Calculated properties

Q: What does PBEsol give for TaAu5 (space group C2/m)?
A: The Debye temperature ΘD from the average sound velocity is 188.1 K.